AlIn4BN6 (P3m1, no. 156) / PET-OMat-S (machine-learned potential) / lowest optical-branch frequency at the BZ center (negative for an imaginary mode) -307.7 1/cm
PbTiSr2O6 (Amm2, no. 38) / MACE-MPA-0 (machine-learned potential) / lowest optical-branch frequency at the BZ center (negative for an imaginary mode) 55.82 1/cm
TaNbS8 (P422) / PBE / lowest optical-branch frequency at the BZ center (negative for an imaginary mode) 140.5 1/cm
PbAl2 (I4/mmm, no. 139) / rev-vdW-DF2 (remark: doubtful: it relaxed to a cell whose proportions differ from the given one's by over 8%) / lowest optical-branch frequency at the BZ center (negative for an imaginary mode) 24.72 1/cm
ZrAl2BaO6 (R32, no. 155) / PBEsol / lowest optical-branch frequency at the BZ center (negative for an imaginary mode) -232.0 1/cm
In3PAsSb (Imm2, no. 44) / MACE-MPA-0 (machine-learned potential) / lowest optical-branch frequency at the BZ center (negative for an imaginary mode) 47.88 1/cm
ordered InTe0.5Se0.5, two-dimensional (2D) nanosheet, -2% equibiaxial in-plane strain / PET-OMat-S (machine-learned potential) / lowest optical-branch frequency at the BZ center (negative for an imaginary mode) 24.63 1/cm
ordered ZnS0.6Se0.2Te0.2 (R3m, no. 160) / PBE / lowest optical-branch frequency at the BZ center (negative for an imaginary mode) 33.87 1/cm
Sr2Pb2As3Cl3 (Cm) / MACE-MPA-0 (machine-learned potential) / lowest optical-branch frequency at the BZ center (negative for an imaginary mode) 25.57 1/cm
AlGaSe3 (C2/m, no. 12) / PET-MAD-S 1.6 (machine-learned potential) / lowest optical-branch frequency at the BZ center (negative for an imaginary mode) -50.17 1/cm
BiSbTe3, sheet / LDA / lowest optical-branch frequency at the BZ center (negative for an imaginary mode) 43.77 1/cm
TaAlO4 (I-4m2, no. 119) / MACE-MPA-0 (machine-learned potential) / lowest optical-branch frequency at the BZ center (negative for an imaginary mode) 158.8 1/cm
ordered Ge0.125Si0.875 (P-43m, no. 215), under biaxial strain of -3.6% in the (001) plane, other dimensions fixed / LDA / lowest optical-branch frequency at the BZ center (negative for an imaginary mode) 60.18 1/cm
1T-SnSe2 (P-3m1, no. 164), under 8 GPa / r2SCAN+rVV10 / lowest optical-branch frequency at the BZ center (negative for an imaginary mode) 152.6 1/cm
ordered TiSi0.5Ge0.5 (C2/m, no. 12), +2% (001) biaxial strain / PBE / lowest optical-branch frequency at the BZ center (negative for an imaginary mode) 17.25 1/cm
anti-K2NiF4-type Ca4P2O, +0.75% (110) biaxial strain / LDA / lowest optical-branch frequency at the BZ center (negative for an imaginary mode) 100.9 1/cm
Hf3Ta5C8 (R-3m, no. 166) / MACE-MPA-0 (machine-learned potential) / lowest optical-branch frequency at the BZ center (negative for an imaginary mode) 61.01 1/cm
ordered Ga0.5Al0.5N (R3m, no. 160) / PET-OMAD-S+D3(BJ) (machine-learned potential) / lowest optical-branch frequency at the BZ center (negative for an imaginary mode) 171.9 1/cm
ordered Al0.75In0.25P (P-43m, no. 215), -0.5% (001) biaxial strain / SevenNet-l3i5 (machine-learned potential) / lowest optical-branch frequency at the BZ center (negative for an imaginary mode) 100.1 1/cm
sinoite (Si2N2O) / PBEsol / lowest optical-branch frequency at the BZ center (negative for an imaginary mode) 177.9 1/cm
cubic diamond (C), +3.6% (001) biaxial strain / PBE / lowest optical-branch frequency at the BZ center (negative for an imaginary mode) 1217 1/cm
TlKBr2 (P-3m1, no. 164) / PBE / lowest optical-branch frequency at the BZ center (negative for an imaginary mode) 30.02 1/cm / ⟨ε_∞⟩ 3.341 / polarization-averaged long-wavelength refractive index 1.828 / linear birefringence (e-ray index minus o-ray index) -0.015
ordered Sn0.5Ge0.25Si0.25O2 (C2/m, no. 12) / rigid-ion Morse (force field) / lowest optical-branch frequency at the BZ center (negative for an imaginary mode) 12.03 1/cm
InScYN3 (I4mm, no. 107) / PBEsol / lowest optical-branch frequency at the BZ center (negative for an imaginary mode) 79.88 1/cm